Simulation summary

Formula  Case  Theory  Remark  Result
free-standing (111) slab of polar orthorhombic (Pca21) ZrO2 with 5 cation layers  polar axis c, with 1 HCl taken up on each face per 46 Å² cell  one-shot HSE06 on r²SCAN+rVV10 orbitals and geometries  not checked against measurements; it may have no barrier to the lower form; sensitive to the arrangement of H; only metastable  change in ionisation energy from the bare film (from the bulk band edge, mean of both faces) 0.77 eV
gaseous WCl5(OtBu)  name: (tert-butoxo)pentachlorotungsten  ωB97M-V//ωB97X-D3(BJ)  -  W 5d share of the extra electron's orbital in the relaxed anion 64 %; Cl 3p share of the extra electron's orbital in the relaxed anion 33 %; root-mean-square radius of the extra electron's orbital in the relaxed anion 1.8 Å
rhombohedral Bi2Se3  H_i  DD-RSH-CAM + a hydrogenic model with r²SCAN's band mass  a lower state may be missing; spin-orbit coupling matters here, and is left out; this method missed its lab check  transition level above valence band (+1/0) 0.75 eV; transition level below conduction band (+1/0) 0.00 eV
amorphous In-Ga-Zn-O (In:Ga:Zn = 4:1:1)  O atom (of those within 4 Å) whose 1s level changes most at an O vacancy holding one H (charge +1)  LAK ΔSCF on r²SCAN geometries  not checked against measurements; a learned potential made the glass; without the cell's charged background, about 0.2 eV higher per unit of positive charge; some sites include a lasting rearrangement of the glass  core-level O 1s binding-energy shift (relative to its element's mean in the defect-free film, mean over 21 sites) 0.40 eV; core-level O 1s binding-energy shift (relative to its element's mean in the defect-free film, lowest of 21 sites) -0.46 eV; core-level O 1s binding-energy shift (relative to its element's mean in the defect-free film, highest of 21 sites) 1.22 eV; core-level O 1s binding-energy shift (relative to its element's mean in the defect-free film, mean over the 4 sites where it's bonded to 2 In and 1 Ga) 0.36 eV; core-level O 1s binding-energy shift (relative to its element's mean in the defect-free film, mean over the 3 sites where it's bonded to 3 In) 0.01 eV; core-level O 1s binding-energy shift (relative to its element's mean in the defect-free film, mean over the 3 sites where it's bonded to 3 In and 1 Zn) 0.43 eV